{"compound": "bare anatase TiO2(101)", "system": "band of the Mo-O stretch of O bonded to Mo and two Ti (one mode per cell) at the reacting site before the step MoO2Cl* → MoO2* + Cl* (earlier: MoO2Cl2 dissociates at its bond to Cl), 1.2 nm² cell", "method": "r²SCAN+rVV10", "remark": "such values missed their lab check in r2SCAN+rVV10", "vibrational frequency in the harmonic approximation [cm⁻¹]": 776}
{"compound": "Ni2Al3", "space_group": "P-3m1, No. 164", "system": "Mn-for-Al substitution (Mn_Al), the lowest of the inequivalent sites, rich limits set by the pure elements or spontaneous vacancies, ignoring other compounds", "method": "r²SCAN", "remark": "not checked against measurements", "Mn impurity formation energy in the Ni-rich limit, referenced to bulk Mn [eV]": -0.02, "Mn impurity formation energy in the Al-rich limit, referenced to bulk Mn [eV]": 1.05}
{"compound": "aqueous conversion of [Sn(SO4)2]²⁻ (distorted pyramidal, with the ion at the apex, singlet, ligand bound by 4 sulfuryl O) to [Sn(SO4)2(H2O)2]²⁻ (seesaw, singlet, ligand bound by 2 sulfuryl O)", "system": "balanced by liquid water; ligand, in any protonation state: sulfate", "method": "r²SCAN-D4/SMD//B3LYP-D4 with no outer waters", "remark": "not checked against measurements", "standard Gibbs energy change at 25 °C [kJ/mol]": -10.6}
{"compound": "Fe on Ga's site with added H near the interface of SiO2 on the polar faces of GaN", "system": "3.2 Å into the GaN from interface 1, the Ga face, (0001), of GaN against SiO2", "method": "HISS", "remark": "one site in one model; its depth differs with its charge; not checked against measurements", "+1/0 CTL relative to the GaN VBM [eV]": 1.22, "0/-1 CTL relative to the GaN VBM [eV]": 3.82}
{"compound": "bare W(110)", "system": "C atom (bonded to 3 H and N; one of 2 alike) of intact adsorbed HNMe2, coverage 0.88 per nm²", "method": "r²SCAN on r²SCAN+rVV10 geometries", "Bader effective charge of carbon in the ground state [e]": 0.32, "final-state Bader charge of C, including the core-hole charge [e]": -0.81, "increase in the adsorbate's Bader electron population with the core hole (an overestimate of the charge transfer)": 0.37}
{"compound": "amorphous indium-zinc oxide (1:2 In:Zn)", "system": "O atom (bonded to 1 In and 3 Zn; 3.51 Å from the defect) at interstitial H (charge -1; as a hydroxyl; nearest metals Zn at 2.2 Å, Zn at 2.5 Å, Zn at 2.6 Å, In at 2.8 Å and In at 2.9 Å)", "method": "r²SCAN", "remark": "such values missed their lab check; a learned potential made the glass; it may ionize in a larger cell; metals trap two of the electrons, and in HSE06 such forms are almost never as stable as charge +1", "nuclear quadrupole coupling constant C_Q of ¹⁷O [MHz]": -1.94, "electric field gradient asymmetry parameter": 0.65}
{"compound": "the gas-phase abstraction Rh(EtCp)(cod) + H → Rh(cyclo[C(CHCH3)CHCHCHCH])(cod) + H2", "system": "cod: 1,5-cyclooctadiene", "method": "PW6B95-D3(BJ)//ωB97X-D3(BJ)", "remark": "the same calculation in ωB97M-V missed its lab check on activation energies", "enthalpy of activation at 298 K (doublet pathway, from separated reactants) [kJ/mol]": 5.0}
{"compound": "AlAs (F-43m) with Te replacing 1.56% of the As atoms (3.4×10²⁰ cm⁻³)", "system": "periodic array of neutral dopants, at the undoped r2SCAN lattice", "method": "r²SCAN", "remark": "not checked against measurements", "spin-orbit correction to the Fermi energy measured from the conduction band minimum of the undoped host with rigid bands at the same electron density [eV]": 0.000}